TiAuCu2 [Fm-3m] by PET-OMat-S (machine-learned potential) (remark: doubtful: the cell and its end members may not have kept one structure) -> energy of mixing from AuCu and TiCu in the P4/mmm structure -130.8 meV/atom